Simulation summary

crystal; symmetry; method; V/N [Å³ per atom]
cubic MgSr; Pm-3m, #221; SevenNet-l3i5 (machine-learned potential); 36.8